First-principles data

Formula & Space group & Theory & ρλ figure of merit along the worst transport axis [×10⁻¹⁶ Ω m²] \\
\hline
Be8OsMo3 & No. 156 & DFT-r2SCAN & 17.4 \\
SnIn4Pd3Ba2 & No. 115 & DFT-r2SCAN & 67.9 \\